Computed values

According to DFT (r2SCAN), KMn5Ge3 (space group Cmcm, orthorhombic) has a density ρ of 5.09 g/cm^3, a signed distance to the hull of all other phases (positive above) of 29 meV atom⁻¹, a cohesion energy of 3.35 eV/atom and a DOS at the Fermi level of 0.40 per eV per atom.
At the DFT (r2SCAN) level, Zr5O2N5 (space group C2/m) shows a density ρ of 6.45 g/cm^3, a signed distance to the hull of all other phases (positive above) of 58 meV atom⁻¹, a cohesion energy of 7.11 eV/atom and a DOS at the Fermi level of 0.09 per eV per atom.
At the DFT (r2SCAN) level, Ag2CuAsO4 (space group P1, triclinic) shows a density ρ of 6.44 g/cm^3, a signed distance to the hull of all other phases (positive above) of 70 meV atom⁻¹ and a cohesion energy of 3.72 eV/atom.
According to DFT (r2SCAN), Zr6Ta5C10O2 (space group P-3m1, trigonal) has a density ρ of 9.58 g/cm^3, a signed distance to the hull of all other phases (positive above) of 49 meV atom⁻¹, a cohesion energy of 7.99 eV/atom and a DOS at the Fermi level of 0.24 per eV per atom.
According to r²SCAN+U, Ca7BeMn8Te8O48 (space group P1) has a density ρ of 4.74 g/cm^3 and a signed distance to the hull of all other phases (positive above) of 27 meV atom⁻¹.
According to DFT (r2SCAN), marcasite-type RuP2 (space group Pnnm) has a density ρ of 6.19 g/cm^3, a signed distance to the hull of all other phases (positive above) of -76 meV atom⁻¹ and a cohesion energy of 5.05 eV/atom. Experiment gives it a density of 6.261 g/cm³ (x-ray).
According to DFT (r2SCAN), Ba3SiTe5 (space group P4/ncc, tetragonal) has a density ρ of 5.24 g/cm^3, a signed distance to the hull of all other phases (positive above) of 51 meV atom⁻¹ and a cohesion energy of 3.87 eV/atom.
At the DFT (r2SCAN) level, Zr8Ge2C7 (space group R-3m, rhombohedral) shows a density ρ of 6.53 g/cm^3, a cohesion energy of 7.13 eV/atom and a DOS at the Fermi level of 0.269 per eV per atom.
At the DFT (r2SCAN) level, MnN (space group P63/mmc) shows a density ρ of 6.19 g/cm^3, a signed distance to the hull of all other phases (positive above) of 54 meV atom⁻¹, a cohesion energy of 4.54 eV/atom and a DOS at the Fermi level of 0.26 per eV per atom.
According to r²SCAN+U, Hg4Ti6Ta4O25 (space group P-1, triclinic) has a density ρ of 7.44 g/cm^3 and a signed distance to the hull of all other phases (positive above) of 41 meV atom⁻¹.
At the DFT (r2SCAN) level, CsBi3O5 (space group P2_1/c, monoclinic) shows a density ρ of 7.51 g/cm^3 and a cohesion energy of 3.78 eV/atom.
At the DFT (r2SCAN) level, CuHf3S6 (space group P31m, trigonal) shows a density ρ of 6.34 g/cm^3, a signed distance to the hull of all other phases (positive above) of 61 meV atom⁻¹, a cohesion energy of 5.63 eV/atom and a DOS at the Fermi level of 0.35 per eV per atom.